First-principles data

When ordered InGa0.5Al0.5O3 (space group #8) (under biaxial strain of -3.6% in the (100) plane) is calculated with r2SCAN, the energy difference ΔE with respect to the unstrained lattice is 21.41 meV per atom and the ⟨σ$_{∥}$⟩ (tension positive) is -8.318 GPa.

We ran PBE+SOC on a nanosheet of PtSe$_{2}$ (platinum(IV) selenide) (-1.5% equibiaxial in-plane strain) and found that its energy difference ΔE with respect to the unstrained lattice is 5.937 meV per atom and its average in-plane stress σ$_{2D}$ (+ tensile, − compressive) is -1.486 N/m.